{"formula": "monoclinic In2Al4N3As3", "sg": "#8", "xc": "PBEsol", "near-Fermi-level density of states (DOS, window half-width ≈ 0.4 eV) [states/eV per atom]": 0.049}
{"formula": "tetragonal YAlN2", "sg": "#123", "case": "at the lattice parameters of ScAlN2", "xc": "PBEsol", "lowest ω_opt(Γ) (< 0 if imaginary) [1/cm]": -383.6}
{"formula": "rhombohedral PdMg", "sg": "#166", "xc": "PBE", "near-Fermi-level density of states (DOS, window half-width ≈ 0.2 eV) [states/eV per atom]": 0.373, "total energy with respect to the CsCl structure type [meV atom⁻¹]": 226.8}
{"formula": "tetragonal BaSrHf2O6", "sg": "#123", "xc": "HSE06@PBE", "calculated bandgap energy [eV]": 5.44}
{"formula": "LuNbSe6", "sg": "Pm", "case": "at 1 GPa", "xc": "PBE+D3(BJ)", "near-Fermi-level density of states (DOS, window half-width ≈ 0.2 eV) [states/eV per atom]": 0.247}
{"formula": "trigonal TaSi2C3", "sg": "#156", "case": "+1% biaxial strain parallel to (0001), zero out-of-plane strain", "xc": "LDA", "near-Fermi-level density of states (DOS, window half-width ≈ 0.2 eV) [states/eV per atom]": 0.401}
{"formula": "tetragonal KYAlTaO6", "sg": "#99", "xc": "PBE", "calculated Eg^dir [eV]": 2.374}
{"formula": "tetragonal PtH4", "sg": "#109", "case": "(001) plane strained biaxially by +1%", "xc": "PBEsol", "strain component in the direction normal to (001) [%]": -1.511}